Simulation summary

Formula & Symmetry & System & Theory & Result \\
\hline
zinc-blende SiGe & - & - & PBEsol on HSE06 bands + SOC & spherically averaged electron mobility μn (300 K) 875.4 cm²/(V s); average electron mobility μe parallel to the strain plane at 300 K 875.4 cm²/(V s); electron drift mobility at 300 K, perpendicular to the strain plane 875.4 cm²/(V s); 300 K hole mobility μp, avg. over crystal directions 1290 cm²/(V s); in-plane averaged hole mobility μh (strained plane, T = 300 K) 1290 cm²/(V s); out-of-plane hole mobility at 300 K (normal to the strain plane) 1290 cm²/(V s) \\
ZrTaCu2 & No. 187 & - & vdW-DF-cx & average DOS within approximately ±0.2 eV of the Fermi level 0.626 states/eV per atom \\
iridium oxide (IrO2) & No. 136 & - & LDA & average DOS within approximately ±0.2 eV of the Fermi level 0.467 states/eV per atom \\
antifluorite lithium selenide & - & -1% biaxial strain in the (111) plane & MS2 & calculated bandgap energy 3.38 eV \\
B2 RhAl & Pm-3m & on the lattice of RhGa & PBEsol & average DOS within approximately ±0.2 eV of the Fermi level 0.316 states/eV per atom; mean Fermi speed 5.179 10⁵ m/s \\
Si2GeSn & No. 42 & -0.5% uniaxial strain along [010] & r2SCAN & maximum first-shell bond length around silicon 2.624 Å; average transverse strain 0.126 % \\
Cd2SSe & No. 115 & -1.6% biaxial strain in the (001) plane & PBEsol & length of lattice vector a 4.147 Å; lattice parameter c 6.098 Å; ρ 5.317 g/cc; mean distance to the closest neighbouring atom 2.553 Å; smallest first-neighbour distance of cadmium 2.532 Å; maximum first-shell bond length around cadmium 2.617 Å \\
RuCu2 & I4/mmm & - & PBEsol & cell volume per atom 12.1 A^3/atom \\